DFT results

According to r²SCAN+rVV10, a Si atom (bonded to O and 3 C) of intact adsorbed SiMe3(OMe) on fluorinated monoclinic HfO₂(-111) surface (18.3 F/nm²) (surface concentration Γ = 0.76 nm⁻²) (remark: the surface is metastable, as it has a lower form; a bond of the surface opens) has a bond length d(Si-O) of 1.78 Å, a minimum Si–C bond length of 1.84 Å, a longest Si–C bond length of 1.86 Å and a height above the topmost non-hydrogen atom of the adsorbate-free surface of 2.4 Å.
According to r²SCAN+rVV10, a surface Si atom (bonded to O, Si and 2 Ge, and to N of the adsorbate; 1.1 Å below the adsorbate-free surface's top heavy atom) beside intact adsorbed Hf(NMe2)4 on Si₀.₅Ge₀.₅(100) passivated with OH on the Si end and H on the Ge end of every dimer, switching sides from one dimer to the next in the row (surface concentration Γ = 0.82 nm⁻²) (remark: one random arrangement of the alloy; at best metastable, as a reacted form is lower) has a bond length d(Si-O) of 1.86 Å, a d(Si–Si) of 2.40 Å, a minimum Si–Ge bond length of 2.50 Å, a longest Si–Ge bond length of 2.60 Å and a substrate–adsorbate bond distance d(Si–N) of 1.90 Å.